Calculations on CoNiGa2 (P4/mmm) with r²SCAN yield a 4p orbital population per Ga atom (occupied states) of 2.4 and a centre of gravity of the occupied Ga 4p states with respect to the Fermi energy of -4.76 eV.
Calculations on Sr3CrN4 (Pbca) with r²SCAN yield a 3d orbital population per Cr atom (occupied states) of 4.2, a chromium 3d band centre (filled states only, valence band top at zero) of -3.06 eV, a 2p orbital population per N atom (occupied states) of 4.4 and a nitrogen 2p band centre (filled states only, valence band top at zero) of -1.80 eV.